At the DFT-LDA level, tetragonal CsF4H2K (I422, No. 97) (remark: doubtful: the cell and its end members may not have kept one structure) shows an alloy formation enthalpy from the I4/mcm parent compounds CsHF2 and KHF2 of 32.17 meV atom⁻¹.